Simulation summary

* Nb3TeI4Cl3 in P3m1: r²SCAN+rVV10 single-layer strain on separation from the parent crystal 0.2 %, bulk layer spacing d 6.69 Å, shortest interlayer contact 3.66 Å
* Na2ZrCl6 in R-3: r²SCAN+rVV10 single-layer strain on separation from the parent crystal 0.0 %, bulk layer spacing d 5.75 Å, shortest interlayer contact 3.68 Å
* CeGdGa2I2 in P3m1: r²SCAN+rVV10 single-layer strain on separation from the parent crystal 0.0 %, bulk layer spacing d 11.65 Å, shortest interlayer contact 4.19 Å
* NbS2 in P-3m1: r²SCAN+rVV10 single-layer strain on separation from the parent crystal 0.0 %, bulk layer spacing d 5.92 Å, shortest interlayer contact 3.46 Å